We ran PBEsol ΔSCF on r2SCAN+rVV10 geometries on a Sb atom (in I2Sb; bonded to 2 I, and to O of the surface) of the adsorbed product of the step O-H* + SbI3 → O-SbI2* + HI on (101) face of alpha-cristobalite SiO2 carrying 4.9 hydroxyls per square nanometre as single silanols (at a coverage of 0.61/nm²) (remark: its lab check passed, but had no case like this; its calibration, in a metal, may not carry over; the product may have lower forms; less sure, as electrons probably drifted into a level that the hole pulls down) and found that its Sb 3d5/2 core-level binding energy (CLBE, from the surface's pre-adsorption vacuum level, aligned to one measured peak) is 536.14 eV.